First-principles data

Ca2HFCl2 (space group P-4m2) / HSE06 (remark: without LO-TO splitting) / highest Γ-point phonon frequency 951 cm-1
Ba4Au2AsP (space group P2/m) / r²SCAN (remark: doubtful) / average electron effective mass 0.32 m_e